Computed values

With PBEsol, we obtain for chalcopyrite CdSnAs$_2$ ([100] axis strained by +2%, remaining dimensions unchanged) an energy relative to the unstrained cell of 2.376 meV/atom and a uniaxial stress, positive in tension of 1.476 GPa.
With r2SCAN+rVV10, we obtain for hexagonal Ti$_2$AlO (space group #194) a volume of 12.7 Å³ per atom.